DFT results

With r2SCAN, we obtain for Pt3Ga2As (Pnma, #62) a modulus of rigidity of 56 GPa and a modulus of elasticity of 150 GPa.
Calculations on TaCo4Ge4 (P63mc, #186) with r2SCAN yield a density of 9.21 g/cm^3, an E_hull (compound itself excluded from the hull) of 126 meV atom⁻¹, a cohesive energy Ec of 4.81 eV atom⁻¹ and a total density of states (TDOS) at EF of 0.19 per eV per atom.
Calculations on BaBe5P4 (P-1, #2) with HSE06 yield a calculated direct band gap of 1.59 eV.
With r2SCAN, we obtain for ZnMoN2 (P63mc, #186) a formation enthalpy of -0.43 eV atom⁻¹.
Calculations on Nb5MoSb2 (P42/mcm, #132) with r2SCAN yield a modulus of rigidity of 98 GPa and a modulus of elasticity of 251 GPa.
With r2SCAN, we obtain for Ti2ReIr (Fm-3m, #225) an average volume per atom of 14.8 Å3/atom.
Calculations on CuBO3 (R-3c, #167) with r2SCAN yield a formation enthalpy of -1.53 eV atom⁻¹.
With r2SCAN+U, we obtain for BaPbCr2O5 (P2, #3) a total magnetic moment per atom of 0.00 μB per atom.
Calculations on KMn4As3 (P4/mmm, #123) with r2SCAN yield an average volume per atom of 22.0 Å3/atom.
With r2SCAN+rVV10, we obtain for GaGeBi2 (P63/mmc, #194) a density of 8.47 g/cm^3, an E_hull (compound itself excluded from the hull) of 198 meV atom⁻¹, a cohesive energy Ec of 2.85 eV atom⁻¹ and a total density of states (TDOS) at EF of 0.29 per eV per atom.
Calculations on TeI2 (tellurium diiodide) (I41/amd, #141) with HSE06 yield a calculated direct band gap of 1.41 eV and a calculated band gap including spin-orbit coupling of 1.12 eV.
With r2SCAN, we obtain for CoP2 (cobalt diphosphide) (Pbca, #61) an average volume per atom of 12.8 Å3/atom.